Computed values

Task: estimate the DFT (PBEsol) result for the (11-20) InGaAs<sub>2</sub> surface (P3m1, #156) (4.1 Å thick film).
Answer: ionization potential 5.43 eV

In experiments on Au (Fm-3m), the mean surface energy is 1.4 J/m² (solid-vapor).
Q: What does DFT (PBEsol) give for the (0001) hcp gold surface (12.0 Å thick film) (remark: doubtful: the k-mesh, or the interpolation on it, may be too coarse)?
A: The γ<sub>surf</sub> is 0.95 J/m^2.

Q: What does SevenNet-0 (machine-learned potential) give for a Zn dopant on an In site in indium fluoride (R-3c, #167) (1/8 substitution)?
A: The ΔE<sub>sub</sub> is 3.26 eV.

Task: estimate the DFT (PBE) result for Cs2AgGaF6 (Fm-3m, No. 225).
Answer: calculated bandgap 2.66 eV